Computed values

[r²SCAN+rVV10] amorphous-phase Zr2Al2O7, reaction Zr-O + H2O → Zr-OH + H-O of one molecule with one Zr-O bond, at one 2.38 Å bond picked as typical, with the attacked Zr bonded to 7 O, and the leaving O to 1 Al and 3 Zr at angles of 87°, 90° and 129° to the bond, before the molecule comes (remark: a learned potential made the glass): Bader charge of the attacked Zr = 2.66 e, Bader charge of the leaving O = -1.46 e
[r²SCAN+rVV10] amorphous-phase ZrSiO4, reaction Zr-O + H2O → Zr-OH + H-O of one molecule with one Zr-O bond, at one 1.99 Å bond picked as typical, with the attacked Zr bonded to 8 O, and the leaving O to 1 Si and 1 Zr at an angle of 160° to the bond, at the transition state (remark: a learned potential made the glass; other bonds change too; the attacked bond doesn't fully break; a higher saddle may lie on the way): Bader charge of the attacked Zr = 2.69 e, Bader charge of the leaving O = -1.47 e, Bader charge of the molecule's O = -1.28 e, Bader charge of the transferred H = 0.66 e
[r²SCAN+rVV10] amorphous-phase ZrO2, reaction Zr-O + H2O → Zr-OH + H-O of one molecule with one Zr-O bond, at one 1.96 Å bond picked for a low product, with the attacked Zr bonded to 6 O, and the leaving O to 2 Zr at an angle of 146° to the bond, before the molecule comes (remark: a learned potential made the glass): Bader charge of the attacked Zr = 2.64 e, Bader charge of the leaving O = -1.28 e